Calculated properties

crystal  space group  case  method  theoretical band gap [eV]
Ta2CoRu5  I4/mmm  at 6 GPa  WC  0.00